DFT results

H interstitial in amorphous In-Sn-O (In:Sn = 1:1), mean over sites
functional: DD-PBE0
remark: a learned potential made the glass; leaves out levels buried in the valence band, so may be too shallow
filled H KS level vs. CBM, -1 charge state: -2.38 eV